DFT results

Calculations on ThRu₃B in Pm-3m, #221 with r²SCAN yield a G-modulus of 113 GPa and a modulus of elasticity in tension of 289 GPa.